DFT results

| compound | symmetry | system | functional | remark | result |
|---|---|---|---|---|---|
| amorphous InGaZnO4 (cooled at 3 K/ps) | - | O atom (bonded to 3 In and 1 Zn at 1.99 to 2.21 Å), defect-free, quenched sample 2 | LAK on r²SCAN geometries | such values missed their lab check; a learned potential made the glass | quadrupole coupling C_Q of ¹⁷O -1.69 MHz |
| alpha-quartz SiO2 | P3221 | Zr on Si's site next to interstitial O, charge +2, spin 1, about C1 symmetry, nucleus: Si with 4 O at 1.56 to 1.91 Å, 2.76 Å from the atom with the most spin | r²SCAN on HSE06 geometries | - | net spin on the atom (in its Voronoi cell) 0.021 electrons |
| elemental silicon | - | C interstitial defect complexed with substitutional Bi, charge +1, Cs symmetry, local vibrational mode: the highest of 3 | PBEsol at r²SCAN's lattice | - | harmonic wavenumber (64-site cell, one k-point) 1013 cm-1 |
| slab model of the monoclinic HfO2 (110) surface (P21/c, free-standing, 8 cation layers) | - | 3 O adsorbed as peroxide per 38 Å² cell on each surface | PBEsol on r²SCAN+rVV10 geometries | not checked against measurements | surface energy (mean of both faces, relative to the crystal and free O2 at 0 K) 2.05 J/m²; energy relative to the bulk monoclinic (P21/c) phase and free O2 at 0 K 606.7 meV per cation; energy change from the bare film (per O added as a peroxide, taking up O2, negative if favorable) 0.412 eV; magnitude of the difference between its faces' vacuum levels 0.01 eV |